Crystal	System	Functional	Remark	Calculated first moment of the majority-spin Be p-derived in-gap band, measured from the VBM [eV]	Calculated lower edge of the majority-spin Be p in-gap level relative to the valence band maximum [eV]	Calculated top of the spin-majority Be p states within the gap relative to the valence band maximum [eV]	Occupancy of the majority-spin Be p level in the band gap [%]	Fraction on the beryllium atom of the majority-spin Be p level in the gap [%]
P63mc 4H-SiC with 2.78% Be occupancy of the C sublattice (1.3×10²¹ cm⁻³)	neutral dopants periodically arranged on quasi-cubic sites (4 Si neighbors, symmetry 3m), undoped lattice constants from r2SCAN, SOC omitted	r²SCAN	not checked against measurements; another form is close in energy, and other methods may prefer it; the valence band edge is ill-defined	0.55	0.31	0.70	100	27